Simulation summary

formula  space group  system  theory  remark  result
SnCdSeTe  P6_3mc  -  r2SCAN+rVV10  -  harmonic average of the effective mass of holes over crystal directions 0.296 m₀
half-Heusler TiPtGe  F-43m  +1.5% uniaxial deformation along [110], cell otherwise fixed  DFT-PBEsol  -  harmonic average of the effective mass of holes over crystal directions 0.683 m₀; strain energy 3.179 meV atom⁻¹; uniaxial stress σ (positive in tension) 3.873 GPa
Mg3S2Se  P-4m2  -  DFT-HSE06  doubtful  harmonic average of the effective mass of holes over crystal directions 1.096 m₀
KInTe  Cmcm  -  MVS  -  harmonic average of the effective mass of holes over crystal directions 0.180 m₀
LiAuH2S2  Pm  pressure: 9 GPa  DFT-PBEsol  -  harmonic average of the effective mass of holes over crystal directions 0.290 m₀
Zn2Ga3AlO8  R-3m  +3.6% shear strain between [1-100] and [0001]  DFT-r2SCAN  doubtful  harmonic average of the effective mass of holes over crystal directions 1.431 m₀
CsAlSe2  C2/c  -  DFT-r2SCAN  -  harmonic average of the effective mass of holes over crystal directions 1.512 m₀; isotropic shear modulus μ (Hill approximation) 7.37 GPa; Hill-averaged Young's modulus 18.99 GPa; νH 0.288; longitudinal sound speed in the polycrystalline material 2.554 km s⁻¹
HfZr2Pt4Bi4  Ama2  -  DFT-r2SCAN  doubtful  harmonic average of the effective mass of holes over crystal directions 0.371 m₀